1. C4H3BF2LiNO4 (Pnma): r²SCAN+rVV10 shifted to the HSE06 gap onset of direct absorption at 1 per μm 6.53 eV, theoretical onset above band gap 0.84 eV, onset of direct absorption at 10 per μm 6.72 eV, direct absorption at 589 nm 0.00 per μm, efficiency of an ideal solar cell 0.5 μm thick by direct absorption 0.0 %